Simulation summary

formula & case & theory & remark & shortest C–Al interatomic distance involving the solute [angstrom] & Voronoi polyhedral volume of the C solute atom [Å³] \\
\hline
interstitial C at the metastable form of the Σ5 (310)[001] symmetric tilt grain boundary in θ-CuAl2 & most energetically favourable site, 1 impurity atom per 0.91 nm² & DFT (r2SCAN) & a lower structure may exist & 2.01 & 11.4 \\